Simulation summary

With EV93, we obtain for francium cesium scandium fluoride (FrCs<sub>2</sub>ScF<sub>6</sub>) (space group I4/m, No. 87) a hole effective mass m<sub>h</sub>* harmonically averaged over directions of 5.646 m_0. Calculations on LaHTeSe (space group Pm, No. 6) with DFT (LDA) (remark: doubtful) yield a hole effective mass m<sub>h</sub>* harmonically averaged over directions of 0.543 m_0.